| Compound | Space group | Case | expt. | Functional | Calculated band-gap energy [eV] |
|---|---|---|---|---|---|
| orthorhombic GeSi2O6 | C222 | -0.5% uniaxial strain along [100] | - | GGA-PBEsol | 4.6 |
| orthorhombic HfZrNb2O8 | Pmm2 | +1% biaxial strain in the (001) plane, other dimensions held | - | r²SCAN | 0.0 |
| tetragonal Ni2B | I4/mcm | on the lattice of Fe2B | unstrained Ni2B (I4/mcm): band gap = 0 eV (metallic, no gap) | DFT-LDA | 0.0 |
| trigonal CaZrMoO6 | P312 | - | - | HSE06@PBE | 4.6 |
| cubic ZnS | - | +3% biaxial strain in the (001) plane | unstrained ZnS (sphalerite, F-43m): band gap = 3.67 eV | HSE06@PBE | 2.9 |
| 4H diamond (C) | P63/mmc | - | C (phase not stated): band gap = 5.5 eV (293 K, insulating carbon) | HSE | 5.8 |
| C3Si | P-4m2 | +2% biaxial strain in the (001) plane, other dimensions held | - | revPBE | 1.5 |
| Bi4AsO4I | C2/m | +2.25% uniaxial strain along [100] | - | PBEsol+D3(BJ) | 0.0 |
| orthorhombic HfZr2TiN4 | Pmm2 | - | - | GGA-PBE | 0.0 |
| SnSiO4 | Cmmm | at 2 GPa | - | GW (G0W0 from PBE) | 3.9 |
| chalcopyrite NaPN2 | I-42d | - | - | GLLB-SC | 7.8 |
| K2MgHfO4 | C2/m | +2% uniaxial strain along [001] | - | PBE0@PBE | 6.4 |
| hexagonal CaGa2P2 | P63/mmc | +0.8% biaxial strain in the (0001) plane | - | HSE06@PBE | 0.7 |
| hexagonal Rb2Se | P63/mmc | at 0.5 GPa | - | GGA-PBE | 1.6 |
| PtNiGeSi | P21/m | +2.25% shear strain between [001] and [010] | - | GGA-PBE | 0.0 |
| zinc-blende InP | F-43m | - | band gap = 1.35 eV (cubic (-43m)) | GGA-PBEsol | 0.6 |